DFT results

DFT-PBE predicts that trigonal NbVC in #156 has a density of 6.851 g/cm³, a mean distance to the nearest neighbour of 2.095 Å, a lattice constant a of 3.027 Å, a lattice constant c of 4.760 Å and a mean distance from the Nb site to its 3 nearest neighbours of 2.183 Å.

DFT-PBEsol predicts that monoclinic MgZn7Se8 in #6 has a density of 5.046 g/cm³, a mean distance to the nearest neighbour of 2.449 Å, a lattice constant a of 6.944 Å, a lattice constant b of 4.008 Å, a lattice constant c of 13.17 Å and a β of the conventional cell of 90.02 °.

DFT-PBEsol gives hexagonal TlBiS2 (thallium bismuth sulfide) in #187 a density of 6.764 g/cm³, a mean distance to the nearest neighbour of 2.809 Å, a lattice constant a of 3.873 Å, a lattice constant c of 9.022 Å and a mean distance from the Tl site to its 2 nearest neighbours of 2.815 Å.

DFT-PBE gives cubic AlGa3P4 in #215 a density of 3.584 g/cm³, a mean distance to the nearest neighbour of 2.381 Å, a lattice constant a of 5.505 Å and a mean distance from the P site to its 4 nearest neighbours of 2.384 Å.